First-principles data

gaseous Nb(O)H2, name: dihydridooxoniobium | r2SCAN-D4//ωB97X-D3(BJ) (remark: not checked against measurements) | vertical IP 8.41 eV | EA_v 0.93 eV | electron affinity E(optimized neutral) − E(optimized anion) 1.45 eV | anion VDE 1.91 eV
gaseous SiCl3(NiPr2), name: trichloro(diisopropylamino)silane | r2SCAN-D4//ωB97X-D3(BJ) (remark: not checked against measurements) | vertical IP 8.35 eV | adiabatic ionization potential 7.92 eV | electron affinity E(optimized neutral) − E(optimized anion) 0.33 eV | anion VDE 2.35 eV
gaseous BH3(CO), name: carbonyltrihydridoboron | B2GP-PLYP-D3(BJ)//ωB97X-D3(BJ) (remark: not checked against measurements) | vertical IP 12.18 eV | adiabatic ionization energy (AIE) including structural rearrangement of the cation 10.49 eV | electron affinity E(optimized neutral) − E(optimized anion) 0.09 eV | anion VDE 1.25 eV
gaseous Al(OMe), name: methoxoaluminium | B2GP-PLYP-D3(BJ)//ωB97X-D3(BJ) (remark: not checked against measurements) | vertical IP 8.74 eV | adiabatic ionization potential 8.62 eV
gaseous IrO3, name: iridium trioxide | ωB97M-V//ωB97X-D3(BJ) (remark: not checked against measurements; unsure, as CCSD(T) disagrees; the double hybrid and the other functionals disagree) | vertical IP 10.94 eV | adiabatic ionization potential 10.68 eV
gaseous [TaF5]2, name: tantalum pentafluoride dimer | B2GP-PLYP-D3(BJ)//ωB97X-D3(BJ) (remark: not checked against measurements) | vertical IP 15.13 eV | adiabatic ionization potential 13.21 eV | EA_v 1.25 eV | electron affinity E(optimized neutral) − E(optimized anion) 1.92 eV | anion VDE 3.06 eV
gaseous MnI, name: manganese monoiodide | ωB97M-V//ωB97X-D3(BJ) (remark: not checked against measurements) | vertical IP 7.57 eV | adiabatic ionization potential 7.50 eV | electron affinity E(optimized neutral) − E(optimized anion) 1.73 eV
gaseous ZrH2Cl2, name: dichlorodihydridozirconium | ωB97M-V//ωB97X-D3(BJ) (remark: not checked against measurements) | vertical IP 11.26 eV | adiabatic ionization energy (AIE) including structural rearrangement of the cation 8.42 eV | EA_v 1.10 eV | electron affinity E(optimized neutral) − E(optimized anion) 1.45 eV | anion VDE 1.71 eV
gaseous CBr2, name: dibromomethylene | ωB97M-V//ωB97X-D3(BJ) | vertical IP 9.57 eV | adiabatic ionization potential 8.81 eV
gaseous GaCl2(NMe3), name: dichloro(trimethylamine)gallium | r2SCAN-D4//ωB97X-D3(BJ) (remark: not checked against measurements) | vertical IP 7.63 eV | adiabatic ionization potential 6.41 eV | EA_v 1.13 eV | electron affinity E(optimized neutral) − E(optimized anion) 2.10 eV | anion VDE 3.00 eV
gaseous GeF2Br2, name: dibromodifluorogermane | r2SCAN-D4//ωB97X-D3(BJ) (remark: this method's mean absolute error is over its lab check's limit) | vertical IP 11.10 eV
gaseous RuMeF, name: fluoro(methyl)ruthenium | r2SCAN-D4//ωB97X-D3(BJ) (remark: not checked against measurements) | vertical IP 9.18 eV | adiabatic ionization potential 8.25 eV | EA_v 1.59 eV
gaseous ZrCl2(NH2), name: amidodichlorozirconium | ωB97M-V//ωB97X-D3(BJ) (remark: not checked against measurements) | vertical IP 7.29 eV | adiabatic ionization potential 7.15 eV | EA_v 0.76 eV | electron affinity E(optimized neutral) − E(optimized anion) 0.92 eV | anion VDE 1.12 eV
gaseous SiCl, name: chlorosilylidyne radical | PBE0-D3(BJ)//ωB97X-D3(BJ) (remark: not checked against measurements) | vertical IP 7.56 eV | EA_v 1.14 eV | anion VDE 1.46 eV
gaseous YH(NHMe)2, name: hydridobis(methylamido)yttrium | ωB97M-V//ωB97X-D3(BJ) (remark: not checked against measurements) | vertical IP 8.33 eV | adiabatic ionization potential 7.66 eV | electron affinity E(optimized neutral) − E(optimized anion) 0.29 eV | anion VDE 0.56 eV
gaseous N2H2, name: diazene | CCSD(T)//ωB97X-D3(BJ) | vertical IP 10.15 eV | adiabatic ionization potential 9.57 eV
gaseous AlEtCl, name: chloro(ethyl)aluminium | r2SCAN-D4//ωB97X-D3(BJ) (remark: not checked against measurements) | vertical IP 7.69 eV | EA_v 0.92 eV | electron affinity E(optimized neutral) − E(optimized anion) 1.35 eV | anion VDE 1.66 eV
gaseous RuO2Cl2, name: dichlorodioxoruthenium | B2GP-PLYP-D3(BJ)//ωB97X-D3(BJ) (remark: not checked against measurements; the double hybrid and the other functionals disagree; spin-contaminated) | vertical IP 11.31 eV
gaseous GeMe, name: methylgermanium | B2GP-PLYP-D3(BJ)//ωB97X-D3(BJ) (remark: not checked against measurements) | vertical IP 7.02 eV | adiabatic ionization potential 6.95 eV | EA_v 0.68 eV | electron affinity E(optimized neutral) − E(optimized anion) 0.75 eV | anion VDE 0.79 eV
gaseous FeCp(SiH3)(CO)2, name: dicarbonyl(cyclopentadienyl)(silyl)iron | B2GP-PLYP-D3(BJ)//ωB97X-D3(BJ) (remark: not checked against measurements) | vertical IP 8.66 eV
gaseous MnCl(CO)4, name: tetracarbonylchloromanganese | PBE0-D3(BJ)//ωB97X-D3(BJ) (remark: not checked against measurements; the double hybrid and the other functionals disagree) | vertical IP 8.90 eV
gaseous B(CF3)2, name: bis(trifluoromethyl)boron | PBE0-D3(BJ)//ωB97X-D3(BJ) (remark: not checked against measurements) | vertical IP 10.53 eV | adiabatic ionization energy (AIE) including structural rearrangement of the cation 5.82 eV | EA_v 1.76 eV
gaseous Si(nPr)(OMe)3, name: trimethoxy(propyl)silane | B2GP-PLYP-D3(BJ)//ωB97X-D3(BJ) (remark: not checked against measurements) | vertical IP 9.86 eV | adiabatic ionization potential 8.87 eV
gaseous Ta(NtBu)(NEt2)2, name: (tert-butylimido)bis(diethylamido)tantalum | B2GP-PLYP-D3(BJ)//ωB97X-D3(BJ) (remark: not checked against measurements) | vertical IP 6.00 eV | adiabatic ionization energy (AIE) including structural rearrangement of the cation 5.37 eV | EA_v 0.36 eV | electron affinity E(optimized neutral) − E(optimized anion) 0.49 eV | anion VDE 0.52 eV